When neutral interstitial N in Y$_2$Sc$_3$InN$_6$ (Cm) (24 atoms per supercell, pure elements as reference) is calculated with WC (remark: doubtful: it includes the strain energy of another functional's geometry), the E$_f$ is 1.97 eV. We ran MACE-MPA-0 (machine-learned potential) on a neutral O interstitial in HfSn$_3$C$_4$ (P-43m) (32 atoms per supercell, pure elements as reference) and found that its E$_f$ is -2.49 eV. We ran PET-OMat-S (machine-learned potential) on a neutral Cl-on-As antisite in Ca$_2$AsCl (P3m1) (biaxial ε$_∥$ = +1.5%, (0001) plane in the ordered lattice's basis, cell size 36 atoms, μ$_i$ at pure-element values) and found that its E$_f$ is -0.22 eV. When a neutral C vacancy in Nb$_2$CN (P3m1) (36 atoms per supercell, pure elements as reference) is calculated with DFT-PBE, the E$_f$ is 0.58 eV.